[vdW-DF2] V3W5 [Im-3m], on the lattice of Nb3W5: density of states within about 0.2 eV of the Fermi level = 0.751 states/eV per atom
[r²SCAN+D3(BJ)] SnZnSe2 [R3m]: lattice constant a = 3.968 Å, lattice constant c = 23.91 Å, density = 5.228 g/cm³, mean distance to the nearest neighbour = 2.545 Å, shortest distance from Zn to its first shell of neighbours = 2.376 Å, longest distance from Zn to its first shell of neighbours = 2.376 Å
[DFT-HSE06] Pd8Te [I4/mmm]: energy of formation = -0.2 eV per atom
[MS0] CoRh2Pt [I-4m2]: density of states within about 0.2 eV of the Fermi level = 1.182 states/eV per atom, mean Fermi velocity = 3.150 10⁵ m/s, spin polarisation near the Fermi level = -37.61 %, largest spin moment on one atom = 2.176 μB
[DFT-PBEsol] BeZnTe2 [P-4m2], -0.8% uniaxial strain along [110] (remark: without LO-TO splitting): top optical phonon = 474 cm⁻¹
[DFT-PBEsol] Ba2SeH2 [P-3m1], P = 8 GPa: static permittivity = 9
[DFT-PBEsol] HfNi2P2 [I4/mmm]: density of states within about 0.2 eV of the Fermi level = 0.353 states/eV per atom, shear modulus (Hill average) = 46.23 GPa, Young's modulus (Hill average) = 128.7 GPa, elastic constant C11 = 319.1 GPa, elastic constant C12 = 108.8 GPa, elastic constant C13 = 168.1 GPa
[PET-OMat-S (machine-learned potential)] Al7NAs6 [R3]: energy of formation = -0.5 eV per atom
[DFT (LDA)] SrAl2S4 [I422], biaxial ε∥ = +0.8%, (110) plane: calculated smallest direct gap = 3.639 eV
[DFT-r2SCAN] Mg4HgS2Se3 [R3m] (remark: without LO-TO splitting): top optical phonon = 387 cm⁻¹
[DFT-PBEsol] CaZnGe [F-43m], constrained to the CaZnSn lattice (remark: doubtful): resistivity at 300 K = 90 μΩ cm
[DFT-PBEsol] Ge4S5O3 [P1]: energy of formation = -0.7 eV per atom
[DFT (LDA)] ZnCd3S4 [Pm-3m] (remark: doubtful: the cell and its end members may not have kept one structure): energy of mixing from CdS and ZnS in the Fm-3m structure = 38.29 meV/atom
[mBEEF] TiNb2Sb [Ama2]: density of states within about 0.2 eV of the Fermi level = 1.123 states/eV per atom
[SCAN+rVV10] α-Ta2C, biaxial ε∥ = +0.8%, (11-20) plane (remark: doubtful): mean Fermi velocity = 4.358 10⁵ m/s
[DFT-HSE06] RbKMgCl4 [I4mm] (remark: doubtful: it includes the strain energy of another functional's geometry): energy of formation = -2.1 eV per atom